Simulation summary

| compound | space group | system | functional | remark | result |
|---|---|---|---|---|---|
| Ti3Mn4Cr | Im-3m | - | DFT (LDA) | - | DOS near EF (about ±0.4 eV) 0.793 states/eV per atom |
| Cr1 Ga2 Nb6 | P31m, No. 157 | Cd substitutional on Ga (Cd_{Ga}), 1 in 6 | DFT-PBEsol | - | DOS near EF (about ±0.4 eV) 0.872 states/eV per atom |
| Al2 Cu2 Pt1 | P3m1, No. 156 | - | DFT (LDA) | - | DOS near EF (about ±0.4 eV) 0.339 states/eV per atom |
| C2 Hf1 Si2 Ti3 | Pm, No. 6 | - | TM | - | DOS near EF (about ±0.4 eV) 0.447 states/eV per atom |
| As2 Ba5 Bi1 | I4/mcm, No. 140 | - | DFT (r2SCAN) | doubtful: the average over energy may be far from the value at the Fermi level itself, and can even change the other way | DOS near EF (about ±0.4 eV) 0.485 states/eV per atom |
| Cd1 Ir4 Mg2 Si1 | Fmm2, No. 42 | - | r²SCAN+SOC | - | DOS near EF (about ±0.4 eV) 0.416 states/eV per atom |
| Ca4 Pd3 Rh1 | P4/mmm, No. 123 | neutral Pd monovacancy (V_{Pd}) (site 1 of 3), 32-atom cell | DFT-PBEsol | - | DOS near EF (about ±0.4 eV) 0.382 states/eV per atom |
| Ag5Cu4 | I4mm | neutral Ag vacancy (site 1 of 5), 36-atom cell | DFT-PBEsol | doubtful: it relaxed to a cell whose proportions differ from the given one's by over 8% | DOS near EF (about ±0.4 eV) 0.290 states/eV per atom |
| In1 Pd2 Rh1 Sc4 | R-3m, No. 166 | Zn substitutional on Pd (Zn_{Pd}), 1 in 8 | HISS | - | DOS near EF (about ±0.4 eV) 0.423 states/eV per atom |
| Au1 Ba2 Mg1 | R3m, No. 160 | - | DFT (r2SCAN) | - | DOS near EF (about ±0.4 eV) 0.946 states/eV per atom |
| Y2PdGa | P4/mmm | Ge substituting for Ga, 1 in 8 | r²SCAN+SOC | - | DOS near EF (about ±0.4 eV) 0.528 states/eV per atom |
| As4 Co1 Ni3 Y2 | C222, No. 21 | Sb substitutional on As (Sb_{As}) (site 3 of 3), 1 in 12 | DFT (r2SCAN) | - | DOS near EF (about ±0.4 eV) 0.333 states/eV per atom; spin polarization near EF 2.63 %; total spin magnetic moment of the cell 4.537 Bohr magnetons; largest local spin magnetic moment μ_spin 1.405 Bohr magnetons |
| Mn4 V1 Zr1 | F-43m, No. 216 | neutral vanadium monovacancy (v_{V}), 24-atom cell | r²SCAN+rVV10 | doubtful | DOS near EF (about ±0.4 eV) 0.919 states/eV per atom; spin polarization near EF -7.91 %; total spin magnetic moment of the cell 26.72 Bohr magnetons; largest local spin magnetic moment μ_spin 2.632 Bohr magnetons |
| Ir1 Ni5 Pt4 | P4/mmm, No. 123 | Pd substitutional on Pt (Pd_{Pt}) (site 2 of 2), 25% Pd | DFT (LDA) | - | DOS near EF (about ±0.4 eV) 1.564 states/eV per atom; spin polarization near EF -18.19 %; total spin magnetic moment of the cell 2.389 Bohr magnetons; largest local spin magnetic moment μ_spin 0.622 Bohr magnetons |
| MoP | P3m1 | W substituting for Mo, 1 in 18 | TM | - | DOS near EF (about ±0.4 eV) 0.412 states/eV per atom |
| V9 W2 | C2/m, No. 12 | - | DFT-PBEsol | - | DOS near EF (about ±0.4 eV) 1.385 states/eV per atom |